Computed values

monoclinic HfO2 [P21/c], F on O's site next to Lu on Hf's site, on the O site with 3 Hf neighbours at a mean 2.08 Å, net spin 0 μB at charge 0 and 1 μB at charge -1 by HISS (remark: depends on the cell's size; such values missed their lab check) -> vertical photoionization energy (electron release from charge -1) 1.31 eV
beta-Ga2O3 [C2/m], C on O's site next to a vacancy of O, on the O site with 4 Ga neighbours at a mean 2.01 Å and the O site with 3 Ga neighbours at a mean 1.87 Å, net spin 1 μB at charge +3 and 0 μB at charge +2 by r²SCAN (remark: one charge is never the lowest (negative U); the pair isn't bound at some charges; the host also self-traps holes; such energies were too low in their lab check) -> vertical photoionization energy (hole release from charge +3) 1.55 eV
cubic O3Y2, Si_Y, Y site with 6 O ligands, mean bond length 2.28 Å, net spin moment 0 μB when the charge is -1 and 1 μB when it is -2, metastable geometry at charge -2 by HISS (remark: it has rearranged away from the named sites; such values missed their lab check) -> vertical photoionization energy (electron release from charge -2) 1.46 eV
rutile SnO2 [P42/mnm], N on O's site, net spin 1 μB at charge 0 and 0 μB at charge -1 by DD-r2SCAN (remark: such values missed their lab check) -> vertical photoionization energy (electron release from charge -1) 1.85 eV, vertical emission energy if radiative (hole capture at charge -1) 2.14 eV
GaN, Ge_Ga–v_N pair, N↑ − N↓ equivalent to 0 μB at q = +2 and 1 μB at q = +1, higher-lying local minimum at q = +1 by r²SCAN (remark: the pair isn't bound at some charges; such energies were too low in their lab check) -> vertical photoionization energy (electron release from charge +1) 1.47 eV, vertical emission energy if radiative (hole capture at charge +1) 0.90 eV, vertical photoionization energy (hole release from charge +2) 2.33 eV
β-N4Si3, P_Si–P_Si pair, spin state with total moment 0 μB for defect charge 0 and 1 μB for defect charge -1 by HSE06 (remark: it has rearranged away from the named sites; one charge is never the lowest (negative U); such energies were too low in their lab check) -> vertical photoionization energy (electron release from charge -1) 3.02 eV, vertical emission energy if radiative (hole capture at charge -1) 2.75 eV
anatase TiO2 [I41/amd], Al on Ti's site, net spin 2 μB at charge +1 and 1 μB at charge 0 by HISS (remark: the same atoms are lower as another defect; the host also self-traps holes; such values missed their lab check) -> vertical photoionization energy (hole release from charge +1) 2.83 eV